First-principles data

With r2SCAN, we obtain for a vacancy on the bcc Mo(321) surface (without surface reconstruction) (remark: not checked against measurements) a formation energy with respect to the bulk of 0.56 eV.
Calculations on gaseous CrOF (name: fluorooxochromium) with ωB97M-V//ωB97X-D3(BJ) (remark: not checked against measurements; spin-contaminated) yield a vertical IE of 9.61 eV.
With PBEsol on r2SCAN+rVV10 geometries, we obtain for free-standing TiO₂ in the rutile structure (P42/mnm, (110) slab, thickness = 4 cation layers) (1 adsorbed NH₃ per face in a 2×1 cell (38 Å²)) (remark: not checked against measurements; these methods wrongly put other TiO2 phases below rutile) an energy with respect to bulk rutile (P42/mnm) and gas-phase NH₃ at 0 K of 29.0 meV per cation.
With rev-vdW-DF2, we obtain for AlH₂F adsorbed on the (110) facet of Al₃Ta with Al as the terminating layer a minimum Al-Al bond length between adsorbate and surface of 2.69 Å, a shortest Al-Ta distance (adsorbate Al, surface Ta) of 2.78 Å, a shortest F-Al distance (adsorbate F, surface Al) of 1.90 Å, a shortest H-Al distance (adsorbate H, surface Al) of 1.76 Å, a d(Al–F) in the adsorbate of 1.86 Å and a largest Al-H bond length inside the adsorbate of 1.80 Å.
With HSE06, we obtain for an As-for-N substitution in β-Si₃N₄ [No. 176] (nitrogen site having 3 silicon neighbours, mean distance 1.74 Å, excess of spin-up over spin-down worth 0 μB at charge -2 and 1 μB at charge -3) (remark: it has rearranged away from the named sites; one charge is never the lowest (negative U)) a (−3/−2) charge transition level above the VBM of 5.21 eV and a (−3/−2) charge transition level below the CBM of 0.56 eV.
With rev-vdW-DF2, we obtain for the band of the Ru-C stretch of CH bonded to two C and Ru (mixed with the motion of the slab's own bonds; Ru-Si stretch of Si bonded to Ru and four Si; the lower in wavenumber of 2 such; one mode per cell) at the reacting site after the step Si-H* + RuCp2 → Si-Ru(C5H5)* + CpH on H–Si(100)(2×1) with one Si–H bond per dimer atom (slab model with a cell area of 1.2 nm²) (remark: the product may have lower forms; less sure, as it couples to atoms that were held) a harmonic wavenumber of 334 1/cm.
Calculations on a W-for-Al substitution in alpha-Al₂O₃ [No. 167] (+3 charge state, excluding phonon scattering by free carriers, isotropic average) with HSE06 (partly with r2SCAN force constants) + T-matrix and Boltzmann transport (remark: the same calculation in r2SCAN missed its lab check on dopants that give free carriers; the defect's scattering is probably a little low) yield a defect concentration at which κ_latt(300 K) is 10% below its defect-free value of 1.1e+19 cm⁻³ and a defect concentration at which κ_latt(300 K) is 50% below its defect-free value of 1.8e+20 cm⁻³.
With r2SCAN, we obtain for iron-doped Hf₀.₅Zr₀.₅O₂ in the polar Pca2_1 phase, Fe on 6.25% of cation sites with compensating V_O on 1.56% of O sites (zero stress, one Hf₁₅Zr₁₅Fe₂O₆₃ SQS supercell, coherent switching path through the t-phase) (remark: not checked against measurements; the tetragonal structure is distorted) a polarisation switching barrier of 45.2 meV per formula unit, an energy of the switched state relative to the initial state, with the dopant sites unchanged of 8.5 meV per formula unit and a half the switched polarization along c of 47.2 μC/cm².
With r2SCAN, we obtain for an O dangling bond (backed by one Si) with added H near the interface of SiO2 on the polar faces of 4H-SiC (3.3 Å into the a-SiO₂ from interface 1, (0001) Si face of 4H-SiC in contact with SiO₂) (remark: one site in one model; a lower structure may be missing; the same calculation in HSE06 missed its lab check) a binding energy (positive if bound) relative to interstitial H 4.1 Å into the amorphous SiO2 (Fermi level at the VBM of 4H-SiC) of 3.16 eV, a binding energy (positive if bound) relative to interstitial H 4.1 Å into the amorphous SiO2 (Fermi level at mid-gap of 4H-SiC) of 3.75 eV and a binding energy (positive if bound) relative to interstitial H 4.1 Å into the amorphous SiO2 (Fermi level at the CBM of 4H-SiC) of 2.32 eV.
With r2SCAN+rVV10, we obtain for the ligand transfer O* + CCl4 → O-CCl3* + Cl*, which hands Cl to a top In atom (originally bonded to 5 O) on bare bixbyite-type In₂O₃(111) (in-plane supercell area: 1.78 nm2) a r(Cl-In) at the TS, bond formed of 4.06 Å, a r(C-O) at the TS, bond formed of 3.73 Å, a C-Cl separation at the saddle point (bond broken in the reaction) of 2.54 Å and a lower bound on ν‡, the imaginary frequency at the saddle point of 143 1/cm.
With ωB97M-V//ωB97X-D3(BJ), we obtain for gaseous HfI2 (name: hafnium diiodide) (remark: spin-contaminated) a cation relaxation energy (E_relaxed − E_neutral geometry) of -0.39 eV and an energy change of the anion on relaxation from the neutral geometry of -0.14 eV.
With r2SCAN+rVV10, we obtain for BH3 adsorbed on bare C54-TiSi2(001) (coverage 0.64 per nm², intact) (remark: the thin slab distorts; the surface is metastable, as it has a lower form; a bond of the surface opens) a net Bader charge of the adsorbate of -1.08 e and a change in work function on adsorption (ΔΦ) of 0.26 eV.